First-principles data

Compound & System & Method & Remark & Result \\
\hline
Si(100)-(2×1):Cl with one Cl per dimer atom & etch step (*O)(*Si)(*SiCl)SiCl + HCl(g) → (*Si)(*SiCl)SiCl2···*OH (HCl adding across the Si-O back bond; O inserted in one of its back bonds), 1.18 nm² slab model & r2SCAN+rVV10 & not checked against measurements & adsorption energy of the pre-reaction complex (negative if exothermic) -0.15 eV; energy of the product state with respect to the non-interacting reactants 1.07 eV; reaction energy from separated reactants to product at the most favorable site found 0.96 eV \\
α-cristobalite SiO$_{2}$(101) with 4.9 single Si-OH groups per nm² & reaction O-TaCl4* + GeH4 → O-TaHCl3* + GeH3Cl (ligand swap with a co-reactant; following O-H* + TaCl5 → O-TaCl4* + HCl; the grafted Ta is bonded to one O and one OH of the surface), lateral cell area of 1.63 nm² & r2SCAN+rVV10 & not checked against measurements & precursor-state adsorption energy before reaction (negative = bound) -0.27 eV; reaction energy with both reactants and products at infinite separation 0.96 eV; reaction energy from separated reactants to separated products, best site found 0.77 eV; E(adsorbed products) − E(separated reactants), before desorption 0.50 eV; desorption energy E$_{des}$ (gaseous product) 0.47 eV \\